First-principles data

crystal  space group  method  result
Mg6ZnCoO8  P4/mmm  r²SCAN+U  rms thermal displacement of O atoms parallel to c at 298 K 0.065 angstrom; u$_{rms}$ of O perpendicular to c at 298 K 0.065 angstrom
Bi$_2$SnTe$_4$  R$\bar{3}$m  r²SCAN+rVV10  rms thermal displacement of Bi atoms parallel to c at 298 K 0.133 angstrom; u$_{rms}$ of Bi perpendicular to c at 298 K 0.114 angstrom; rms thermal displacement of Sn atoms parallel to c at 298 K 0.131 angstrom; u$_{rms}$ of Sn perpendicular to c at 298 K 0.116 angstrom; rms thermal displacement of Te atoms parallel to c at 298 K 0.114 angstrom; u$_{rms}$ of Te perpendicular to c at 298 K 0.102 angstrom